vdW-DF2 run on MoO2Cl2 adsorbed on bare Cu(110), coverage 0.93 per nm², intact (remark: partly dissociated, with a bond stretched by over 18%; at best metastable, as a reacted form is lower in r2SCAN+rVV10) finished: shortest bond length between an Mo atom of the adsorbate and an Cu atom of the surface = 2.81 Å